First-principles data

With rev-vdW-DF2, we obtain for H₂O₂* on Rh(111) at an acac precoverage of 1.9 nm⁻² (1.57 nm² cell, acac: acetylacetonate) (remark: an adsorbed state may be short-lived) a shortest interfacial O–Rh bond, adsorbate O to surface Rh of 2.13 Å, a longest O-H bond length in the adsorbate of 1.03 Å and a d(O–O) in the adsorbate of 1.49 Å.